Simulation summary

[optB88-vdW//rev-vdW-DF2] AlB2 (P6/mmm) (remark: not checked against measurements): formation energy = -0.04 eV/atom [expt.: formation enthalpy = -66.94 kJ/mol (298 K)]
[B2GP-PLYP-D3(BJ)//ωB97X-D3(BJ)] reaction MnO2(g) → MnO(g) + O(g) (remark: not checked against measurements; spin-contaminated): bond dissociation energy at 0 K = 4.30 eV
[DD-PBE0] an interstitial O2 molecule in amorphous In-Ga-Zn oxide (In:Ga:Zn = 5:1:6), at a site beside a void where it rests at charge 0 as a triplet O2 molecule, with O bonded to no metal, and O bonded to In at 2.60 Å, Fermi level at the conduction band minimum, against O2 gas (remark: a learned potential made the glass; not checked against measurements, and a related check on crystals missed; without dispersion; one site in one model): formation energy (charge 0) = 1.28 eV, formation energy (charge -1) = 0.29 eV, formation energy (charge -2) = -0.23 eV
[LAK on r2SCAN geometries] amorphous 4:2:3 indium-gallium-zinc oxide, Zn atom (bonded to 4 O; 2.44 Å from the defect) at interstitial H (charge +1; as a hydroxyl; nearest metals Zn at 2.3 Å, Zn at 2.4 Å, Zn at 2.4 Å, In at 2.5 Å and Ga at 3.0 Å) (remark: such values missed their lab check; a learned potential made the glass): quadrupole coupling C_Q of ⁶⁷Zn = -17.2 MHz
[PBEsol + Boltzmann transport with a constant mean free path] orthorhombic Li7Sn2 (Cmmm), after r2SCAN structural relaxation, unit cell with c < a < b (remark: the same calculation in r2SCAN missed its lab check; a component's sign depends on the scattering that is assumed; so anisotropic that a polycrystal's value can lie far from the mean): ordinary weak-field Hall coefficient at 295 K (negative if electron-like) (field along a) = 3.61 ×10⁻¹⁰ m³/C, ordinary weak-field Hall coefficient at 295 K (negative if electron-like) (field along b) = -2.92 ×10⁻¹⁰ m³/C, ordinary weak-field Hall coefficient at 295 K (negative if electron-like) (field along c) = -8.26 ×10⁻¹⁰ m³/C, ordinary weak-field Hall coefficient at 295 K (negative if electron-like) (averaged over directions) = -2.52 ×10⁻¹⁰ m³/C
[rev-vdW-DF2] COOH* → CO* + OH* on Al-terminated γ-TiAl(110): C-O distance in the transition state (breaking bond) = 1.74 Å, magnitude of the transition state's imaginary frequency (rigid slab) = 310 cm-1, net Bader charge on the adsorbate in the transition state = -2.04 e, zero-point correction to the forward barrier = -0.04 eV
[optB88-vdW//rev-vdW-DF2] reaction SiCl3N(CH3)2* → SiCl2N(CH3)2* + Cl* on Si-terminated ZrSi2(021) (axes c < a < b) (remark: not checked against measurements): reaction energy (each species adsorbed separately) = -1.33 eV
[PBEsol] rocksalt TiC (Fm-3m), substitutional Au impurity at the Ti site (remark: not checked against measurements): relaxation volume = 3.3 Å³, slope of the formation energy with tensile biaxial strain in the (001) plane = -86 meV/%, slope of the formation energy with tensile strain under uniaxial stress along [100] = -35 meV/%
[rev-vdW-DF2//r2SCAN+rVV10] amorphous Si2N2O with surface concentrations [NH2] = 1.7 nm⁻², [OH] = 3.4 nm⁻² and [NH] = 3.4 nm⁻², etch step (*NH)2(*O)SiF + HF(g) + NH3(g) → (*NH)(*O)SiF2 + *NH2 + NH3(g) (HF breaking the Si-N back bond, with NH3 as the proton's relay), cleaving the 1.71 Å bond of the Si initially bound to F, O, N and N at 1.59, 1.64, 1.69 and 1.71 Å, respectively, 1.18 nm² slab cell (remark: not checked against measurements; one patch of a glass that a learned potential made; one site of one small amorphous model; the surface is metastable, as it has a lower form): co-adsorption energy of both molecules before reaction (negative if bound) = -1.27 eV
[r2SCAN-D4/SMD//B3LYP-D4] peracetic acid oxidation of the Si–H bond of the Si model cluster SiH2(SiH3)–H in aqueous solution, with 3 extra water molecules treated explicitly, 1 mol L⁻¹ etchant, oxidation via a multistep mechanism (remark: this method missed its lab check): Gibbs energy of the reactant complex relative to the separated reactants (25 °C) = 25.3 kJ/mol, Gibbs energy of the first transition state relative to the separated reactants (Si-O forms, 25 °C) = 117.6 kJ/mol, Gibbs energy of the intermediate relative to the separated reactants (adduct, 25 °C) = 94.7 kJ/mol, Gibbs energy of the second transition state relative to the separated reactants (H-O forms, Si-H breaks, O-O breaks and H transfer, 25 °C) = 100.8 kJ/mol, Gibbs energy of the product complex relative to the separated reactants (25 °C) = -385.8 kJ/mol
[r2SCAN] melt-quenched amorphous InGaZnO4 (quench rate 3 K/ps), O atom (bonded to 2 In, 1 Ga and 1 Zn; to 1 In, 1 Ga and 1 Zn without the defect; 3.04 Å from the defect) at an O vacancy holding one H (charge -1; as H on metal; the missing O was bonded to 2 In and 1 Zn; nearest metals Zn at 1.4 Å, Ga at 1.5 Å, In at 2.4 Å, Zn at 2.9 Å and Zn at 3.5 Å) (remark: such values missed their lab check; a learned potential made the glass; metals trap two of the electrons, and in HSE06 such forms are almost never as stable as charge +1; the sign means little, as η is near 1): quadrupole coupling C_Q of ¹⁷O = -3.38 MHz, field-gradient asymmetry η = 0.91
[r2SCAN-D4//PBE0-D3(BJ)] gas-phase reaction In(SH)3 → In(SH)2 + SH (remark: not checked against measurements): bond dissociation enthalpy at 298 K = 289.0 kJ/mol
[HSE06] sapphire (Al2O3), O self-interstitial neighboring the O self-interstitial, charge +2, spin 1, about C1 symmetry, nucleus: O with 1 O at 1.38 Å and 2 Al at 1.83 to 1.87 Å, 3.19 Å from the atom with the most spin: net p spin on the atom (in its PAW sphere) = 0.042 electrons
[TASK on r2SCAN geometries] ZnO (hexagonal, P63mc) with 6.25% B occupancy on the Zn site (2.6×10²¹ cm⁻³), neutral dopants in a periodic supercell, undoped r2SCAN lattice parameters, without SOC (remark: not checked against measurements): Fermi level above the conduction band edge (undoped host with as many electrons in rigid bands) = 1.711 eV, density of states at the Fermi level (undoped host with as many electrons in rigid bands) = 3.2e+21 per eV per cm³
[PW6B95-D3(BJ)//ωB97X-D3(BJ)] reactant-complex minimum on the gas-phase potential energy surface for the protolysis AlF3 + HN(CH3)2 → Al(N(CH3)2)F2 + HF, S = 0 (remark: not checked against measurements): enthalpy at 298 K relative to the separated reactants = -185.6 kJ/mol
[transition-state theory on rev-vdW-DF2//r2SCAN+rVV10] a-SiO2 with a surface OH coverage of 4.1 per nm², reaction O-[C3H9Si]* + HfCpCl3 → O-Hf(C5H5)Cl2* + [C3H9Si]Cl (HfCpCl3 = trichloro(cyclopentadienyl)hafnium) at a full inhibitor layer of (dimethylamino)trimethylsilane (bound by SiMe3(NMe2) + H* → SiC3H9* + C2H7N; 2.8 per nm²), less one molecule per cell,, 1.45 nm² surface unit cell, gas-phase pressure of 10 Pa (remark: not checked against measurements; one patch of a glass that a learned potential made; the slab has a lower form; with estimated vibrations): log10 of the rate constant of the reaction from the adsorbed state in s⁻¹ (250 °C) = -7.2